DFT results

compound  space group  functional  O 2p electron count per atom (filled states)  barycentre of the filled part of the O 2p band referenced to the valence band edge Ev [eV]
SbP3O9  Cc  r2SCAN  5.0  -3.53